Simulation summary

Task: estimate the r2SCAN meta-GGA result for Pd₂Fe (I4/mmm, no. 139).
Answer: ε2^inter(0.5 eV) 48, ε2^inter(0.75 eV) 29, ε2^inter(1 eV) 20, ε2^inter(1.25 eV) 28, ε2^inter(1.5 eV) 29 and ε2^inter(2 eV) 22

Q: What does r2SCAN meta-GGA give for Sn₂AuAg₅ (Pbam, no. 55)?
A: The ε2^inter(3 eV) is 8.3 and the ε2^inter(5 eV) is 4.5.

Q: What does r2SCAN meta-GGA give for In₃Pt₂ScY₂ (Amm2, no. 38)?
A: The ε2^inter(3 eV) is 13 and the ε2^inter(5 eV) is 7.5.

Task: estimate the r2SCAN meta-GGA result for Ni₂Ca₃Ge₄ (C2/m, no. 12).
Answer: ε2^inter(3 eV) 13 and ε2^inter(5 eV) 6.6

Task: estimate the r2SCAN meta-GGA result for MgSc₃O (Pmmm, no. 47).
Answer: ε2^inter(0.5 eV) 33, ε2^inter(0.75 eV) 31, ε2^inter(1 eV) 22, ε2^inter(1.25 eV) 19, ε2^inter(1.5 eV) 25 and ε2^inter(2 eV) 16

Task: estimate the r2SCAN meta-GGA result for ordered Ag₃In₀.₅Ga₀.₅ (R3̄, no. 148).
Answer: ε2^inter(0.5 eV) 76, ε2^inter(0.75 eV) 84, ε2^inter(1 eV) 57, ε2^inter(1.25 eV) 34, ε2^inter(1.5 eV) 23 and ε2^inter(2 eV) 13

Task: estimate the r2SCAN meta-GGA result for AuNiSr₂P₂ (P6̄m2, no. 187).
Answer: ε2^inter(0.5 eV) 6.4, ε2^inter(0.75 eV) 17, ε2^inter(1 eV) 13, ε2^inter(1.25 eV) 11, ε2^inter(1.5 eV) 7.3 and ε2^inter(2 eV) 7.9

Q: What does r2SCAN meta-GGA give for PtSiBi (C2/m)?
A: The ε2^inter(0.5 eV) is 39, the ε2^inter(0.75 eV) is 29, the ε2^inter(1 eV) is 29, the ε2^inter(1.25 eV) is 27, the ε2^inter(1.5 eV) is 27 and the ε2^inter(2 eV) is 24.